compound & space group & method & result \\
\hline
MoMn2P12 & C2/c & r²SCAN & P a-axis RMS displacement at 298 K 0.061 Å; root-mean-square displacement of phosphorus atoms along b at 298 K 0.060 Å; rms thermal displacement of P atoms parallel to c at 298 K 0.060 Å \\
La$_2$MgPtO$_6$ & R$\bar{3}$ & r²SCAN & rms thermal displacement of O atoms parallel to c at 298 K 0.112 Å; root-mean-square displacement of oxygen perpendicular to the c axis at 298 K 0.089 Å \\
Nb$_4$CoNi & I422 & r²SCAN & rms thermal displacement of Nb atoms parallel to c at 298 K 0.069 Å; root-mean-square displacement of niobium perpendicular to the c axis at 298 K 0.074 Å; rms thermal displacement of Co atoms parallel to c at 298 K 0.059 Å; root-mean-square displacement of cobalt perpendicular to the c axis at 298 K 0.075 Å; rms thermal displacement of Ni atoms parallel to c at 298 K 0.060 Å; root-mean-square displacement of nickel perpendicular to the c axis at 298 K 0.072 Å \\
TlMnCl$_3$ & Pnma & r2SCAN+U+rVV10 & Tl a-axis RMS displacement at 298 K 0.179 Å; root-mean-square displacement of thallium atoms along b at 298 K 0.150 Å; rms thermal displacement of Tl atoms parallel to c at 298 K 0.161 Å; Mn a-axis RMS displacement at 298 K 0.139 Å; root-mean-square displacement of manganese atoms along b at 298 K 0.113 Å; rms thermal displacement of Mn atoms parallel to c at 298 K 0.134 Å \\